1. an adlayer of CHC on Al/Cu-terminated η2-CuAl(001) (axes b < c < a), 1.23 nm² cell: rev-vdW-DF2 (remark: not checked against measurements; the surface itself rearranges; at best metastable in rev-vdW-DF2; may be far too high, as forms that rebuild the surface were set aside) mean formation energy per adsorbate (12.2 per nm², against CH4(g) and H2(g)) 4.13 eV
2. cyclopentadienylrhodium (RhCp) adlayer on Rh(100), surface cell area 1.16 nm²: optB88-vdW//rev-vdW-DF2 (remark: not checked against measurements; at best metastable in rev-vdW-DF2) mean formation energy per adsorbate (5.2 per nm², against Rh(s), CH4(g) and H2(g)) 5.23 eV
3. adlayer of CuCp on Al/Cu-terminated θ-CuAl2(101), surface cell area 1.41 nm²: RPBE//rev-vdW-DF2 (remark: not checked against measurements; may be far too high, as forms that rebuild the surface were set aside) mean formation energy per adsorbate (5.0 per nm², against Cu(s), CH4(g) and H2(g)) 7.50 eV